| Crystal | Space group | System | Theory | Result |
|---|---|---|---|---|
| triclinic V7CoBi8O32 | P1, No. 1 | - | r2SCAN meta-GGA | shear modulus of elasticity 37 GPa; Young's modulus 97 GPa |
| Nd2Au5Zn5 | Pmmm | (111) surface | r2SCAN meta-GGA | work function φ 4.19 eV |
| orthorhombic AlZnON | Pmc2_1, No. 26 | - | HSE06 hybrid DFT | HSE06 integrated intensity of the strongest infrared band 706 km/mol per formula unit; total IR intensity per unit volume (HSE06) 68.01 km/mol per Å³; relative contribution of the most intense peak to the total infrared intensity at the HSE06 level 23 %; highest Γ-point phonon frequency without LO–TO splitting (HSE06) 775 cm-1 |
| Cs3Ag2F6 | I4/mmm | - | r²SCAN+rVV10 | calculated energy band gap 0.00 eV |